Simulation summary

CuSnO2 (P4mm) / DFT (LDA) / ΔH_f -1.09 eV/atom
SrZnF4 (P4/mmm) / PW91 / ΔH_f -2.98 eV/atom
SnGaSbS4 (I-4m2) / PET-MAD-S 1.6 (machine-learned potential) / ΔH_f -0.33 eV/atom
Pt3Al7 (Im-3m) / DFT-PBE (remark: doubtful: it includes the strain energy of another functional's geometry) / ΔH_f -0.75 eV/atom
WRe3O12 (Pmm2) / r2SCAN+rVV10 (remark: doubtful: it includes the strain energy of another functional's geometry) / ΔH_f -1.76 eV/atom
Al3B3N5Sb (Amm2) / PET-MAD-S 1.6 (machine-learned potential) (remark: doubtful: it includes the strain energy of another functional's geometry) / ΔH_f -0.43 eV/atom
PbAl2TiO6 (P-3m1) / PBE+D3(BJ) / ΔH_f -2.42 eV/atom
Zn2Ga2C3 (R3m) / revTPSS (remark: doubtful: it includes the strain energy of another functional's geometry) / ΔH_f 0.75 eV/atom
H4FePtO4 (P2/m) / rVV10 / ΔH_f -0.70 eV/atom
luzonite-type In3GaAs4 (P-43m) / PET-MAD-S 1.6 (machine-learned potential) / ΔH_f -0.38 eV/atom
SnGe3S2Se2 (Pm) / rev-vdW-DF2 / ΔH_f -0.35 eV/atom
Sc2Fe17C3 (R-3m) / DFT-r2SCAN (remark: doubtful: it includes the strain energy of another functional's geometry) / ΔH_f 0.00 eV/atom
Ti2Nb3CN4 (Immm) / PET-OMAD-S (machine-learned potential) / ΔH_f -1.36 eV/atom
LuNi2Si2 (I4/mmm) / MACE-MPA-0 (machine-learned potential) / ΔH_f -0.84 eV/atom
Fe5Ni (P-6m2) / MACE-MPA-0 (machine-learned potential) (remark: not the ground state) / ΔH_f 0.11 eV/atom
Y4Te3 (R-3m) / optB88-vdW / ΔH_f -1.21 eV/atom
HfZr3O8 (C222) / DFT-PBE / ΔH_f -3.45 eV/atom
Sr3Ti2PbO9 (P4/mmm) / DFT-PBE / ΔH_f -2.59 eV/atom
PbSnSbH (Amm2) / DFT (LDA) / ΔH_f 0.19 eV/atom
CuGe2Sn3O6 (P4mm) / DFT-PBE (remark: doubtful: it includes the strain energy of another functional's geometry) / ΔH_f -1.03 eV/atom
Ni5In4Sn3 (I4mm) / DFT-PBE / ΔH_f -0.18 eV/atom
NdFe5Ga7 (Imm2) / DFT-PBE / ΔH_f -0.28 eV/atom
GaAl4As5 (Cm) / MACE-MPA-0 (machine-learned potential) / ΔH_f -0.46 eV/atom
CoPt2Si6 (Immm) / DFT-PBEsol / ΔH_f -0.56 eV/atom
MnNi3 (Pmmm) / DFT-PBE / ΔH_f -0.03 eV/atom
LiVCl4 (I41md) / DFT-PBE (remark: doubtful: it includes the strain energy of another functional's geometry) / ΔH_f -1.41 eV/atom
TaSTe (P-6m2) / DFT-PBE (remark: doubtful: it includes the strain energy of another functional's geometry) / ΔH_f -0.59 eV/atom
Li2Fe2B2O7 (P-31c) / PBE+U / ΔH_f -2.22 eV/atom
CsTlPb2F6 (R3) / DFT-PBEsol (remark: doubtful: it includes the strain energy of another functional's geometry) / ΔH_f -2.29 eV/atom
YSc3InN5 (R3m) / AM05 (remark: doubtful: it includes the strain energy of another functional's geometry) / ΔH_f -1.66 eV/atom
Al6P5As (P3m1) / PET-MAD-S 1.6 (machine-learned potential) / ΔH_f -0.71 eV/atom
Zr2Mo2InTe8 (Imm2) / DFT-PBE / ΔH_f -0.48 eV/atom